* substrate-free HfO₂ film with a thickness of 8 cation layers, cut parallel to the (011) plane of the polar Pca21 crystal, polar along c, each face carrying 2 H₂O per 37 Å² cell, with 1 H⁺ fewer on the positive face and 1 more on the negative face: r²SCAN+rVV10 (remark: not checked against measurements) σ_surf along the 5.22 Å cell vector (tension-positive convention) -0.83 N/m, transverse surface stress (90° to the 5.22 Å cell axis, tensile > 0) 1.63 N/m, absolute off-diagonal component of the surface stress tensor, with one axis along the 5.22 Å cell edge 0.13 N/m
* NiSi [Pnma], free-standing 1.17 nm thick (010) film, 7 atomic layers, with 3.5 H atoms/nm² adsorbed in an ordered layer on the top face: RPBE on rescaled r²SCAN geometries Fermi-level DOS normalized per conductor atom 0.340 states/(eV atom)
* (2,4-dimethylpentadienyl)(ethylcyclopentadienyl)ruthenium adsorbed on bare RuAl(110), coverage 1.00 per nm², intact: r²SCAN+rVV10 (remark: this method missed its lab check; partly dissociated, with a bond stretched by over 18%) energy of adsorption, negative when adsorption is favorable -2.90 eV
* amorphous oxide of In and Zn in the atomic ratio 1:3, O atom (bonded to 3 In and 2 Zn; to 2 In and 2 Zn without the defect; 3.31 Å from the defect) at interstitial H (charge -1; as H on metal; nearest metals Zn at 1.6 Å, Zn at 1.9 Å, In at 2.9 Å, Zn at 3.0 Å and Zn at 3.0 Å): DFT-r2SCAN (remark: such values missed their lab check; a learned potential made the glass; usually not the lowest form at this charge) ¹⁷O C_Q -2.21 MHz, EFG tensor asymmetry 0.38
* Hf(NMe2)4 adsorbed on fluorinated wurtzite ZnO(10-10), with 11.9 F per nm², molecularly adsorbed at 0.50 per nm²: r²SCAN+rVV10 (remark: not checked against measurements; the surface is metastable, as it has a lower form; a bond of the surface opens) energy of adsorption, negative when adsorption is favorable -2.94 eV
* amorphous phase of In-Ga-Zn-O with 1:3:6 cation stoichiometry, Zn atom (bonded to 5 O; 2.73 Å from the defect) at interstitial H (charge -1; as a hydroxyl; nearest metals Zn at 2.3 Å, Zn at 2.4 Å, Ga at 2.4 Å, Zn at 2.7 Å and Zn at 2.9 Å): HSE06 on r²SCAN geometries (remark: such values missed their lab check; a learned potential made the glass; metals trap two of the electrons, and in HSE06 such forms are almost never as stable as charge +1) ⁶⁷Zn NQCC (C_Q) 25.0 MHz
* the aqueous cleavage of the Hf-O bond of HfF3-OSi(OH)3 (a cluster model of a silicate of Hf) by HF, 3 further explicit waters, etchant at 1 mol/L, a path on which the metal first binds the new group: PBE0-D3(BJ)/SMD//B3LYP-D4 (remark: this method missed its lab check; the metal has fewer neighbors than in many solids, so may react far more easily than its film; the metal may hold too few waters; ωB97M-V's barriers on metals are below measured ones; forms with a further bridge, which can be much lower, were left out) Gibbs energy of activation at 25 °C taken as the largest increase from the reactants or any preceding minimum 42.9 kJ mol⁻¹, log10 of the reaction rate per bond in 1/s from the Eyring equation at 25 °C with 1 M etchant 5.3
* a regular In-O bond near the interface of amorphous Al2O3 on bixbyite In2O3(001), 0.6 Å into the bixbyite In2O3 from interface 2, total charge 0, reaction: In-O + H2 → In-H + H-O: DFT-HSE06 (remark: one path at one site in one model; not checked against measurements) IS energy referenced to the separated reactants, neutral site and gas-phase H₂ 0.63 eV, saddle-point energy relative to the neutral site and H₂ at infinite separation 1.94 eV, formation energy of the final state from the neutral site and gas-phase H₂ 1.86 eV
* gas-phase dissociation In(SiMe3)Cl2⁻ → In(SiMe3)Cl + Cl⁻: ωB97M-V//ωB97X-D3(BJ) (remark: not checked against measurements) reaction energy for dissociation at 0 K 1.94 eV
* gaseous BCl(PH3)⁺, doublet, cation of: chloro(phosphine)boron: ωB97X-D3(BJ) r(B-Cl) 1.660 Å, r(B-P) 1.933 Å, θ_Cl-B-P 129 degrees
* gaseous IrO2F, name: fluorodioxoiridium: ωB97X-D3(BJ) ZPE correction 0.205 eV
* (30-31)[1-210] symmetric tilt grain boundary in AlB2-type TiB2: DFT-r2SCAN (remark: not checked against measurements) Griffith work of fracture to the crystal's plain, relaxed surfaces 5.85 J/m², work of cohesion of the perfect crystal across the grain-boundary planes 8.74 J/m²
* perovskite SrTiO₃/SrZrO₃ (111) superlattice, stress-free P1̄ phase, 3/1 cation-plane repeat, pseudocubic a ≤ b ≤ c, monodomain, clamped (constant strain) at 0 K: r²SCAN+rVV10 with PBEsol's Born charges and ε∞ (remark: this method missed its lab check; omits the quantum motion that keeps real SrTiO3 non-polar) out-of-plane dielectric constant between fields of ±1 MV/cm 128, out-of-plane polarisation induced by a field of 1 MV/cm 11.24 μC/cm2, W_st (1 MV/cm, E ⊥ layers) 5.37 J/cm³
* 4-layer stack of GaS in AbbA BccB AbbA BccB stacking, site letters run upward through the stack, cations lowercase and anions uppercase: HSE06-D3(BJ) on r²SCAN+rVV10 geometries (remark: not checked against measurements) potential step ΔV (upper minus lower vacuum) -6.9 mV, out-of-plane dipole moment per unit area P_2D (positive upward) -0.061 pC/m
* reaction TiF₂* + H* → TiF* + HF* on the N/Ti-terminated TiN(100) surface: optB88-vdW//rev-vdW-DF2 (remark: the same calculation in rev-vdW-DF2 missed its lab check; freeing the products takes more than this barrier; a reactant or product has no intact minimum) E_act vs. separately adsorbed reactants 2.61 eV
* subsurface interstitial C under the Ru/Si-terminated CsCl-type RuSi(110) surface, C: 1.4 at./nm², strongest-binding site ≤ 2.15 Å deep: BEEF-vdW on rescaled rev-vdW-DF2 geometries (remark: the same calculation in rev-vdW-DF2 missed its lab check on pure metals) carbon absorption energy from CH₄ gas with release of 2 H₂ to the gas phase (positive = endothermic) 3.37 eV, energy relative to adsorbed C 0.91 eV